Computed values

Sn substituting for Ru at the Σ3 (112)[1-10] symmetric tilt grain boundary in CsCl-type RuAl, 4.59 solute atoms per nm² by r2SCAN meta-GGA (remark: the solute changed the boundary's structure) => minimum Sn–Al separation 2.58 Å, minimum Sn–Ru separation 2.63 Å, Bader charge of the Sn solute -0.32 e, normal expansion relative to the clean grain boundary 0.24 Å